Simulation summary

[SG4] Cu2 Ge1 Hg1 S2 Te2 [Fmm2, No. 42], (110)-oriented surface, slab thickness = 14.5 Å (remark: doubtful: the cells may differ in a second way, such as a distortion that only some of them made, so their differences needn't come from the stated change): electron affinity = 4.80 eV